DFT results

Within harmonic transition-state theory on rev-vdW-DF2, the reaction of adsorbed HI with adsorbed Cl to give adsorbed HCl and adsorbed I on Ru(0001) pre-covered with 7.9 Cl atoms per nm² (lateral cell area: 1.02 nm²) (remark: this method missed its lab check on clean surfaces' barriers; an adsorbed state may be short-lived; the barrier may be too high, as the path starts above the reactants' lowest state) is found to have a log10 of the site-normalized forward rate constant in s⁻¹ at unit coverages, 200 °C of 3.2, a log10 of the site-normalized forward rate constant in s⁻¹ at unit coverages, 300 °C of 4.6 and a log10 of the site-normalized forward rate constant in s⁻¹ at unit coverages, 400 °C of 5.6.